DFT results

crystal; system; method; remark; Zn 2p3/2 core-level binding energy (CLBE, from the surface's pre-adsorption vacuum level, aligned to one measured peak) [eV]
hydroxylated wz-ZnO(0001) (5.6 μ-OH nm⁻²); "surface Zn atom (bonded to 3 O, and to O of the adsorbate; 1.2 Å below the adsorbate-free surface's top heavy atom; one of 2 alike) beside intact adsorbed H2O2, adsorbed at an areal density of 0.92/nm²"; PBEsol ΔSCF on r²SCAN+rVV10 geometries; "the slab has an unscreened polarization field; the slab's own field lowers the top's lines by roughly 0.2 eV against the substrate's; its calibration, in a metal, may not carry over; at best metastable, as a reacted form is lower; a bond of the surface opens"; 1024.15